DFT results

Q: What does r2SCAN meta-GGA give for CdAuAg3 (space group Cm)?
A: The ΔHf is -0.10 eV per atom.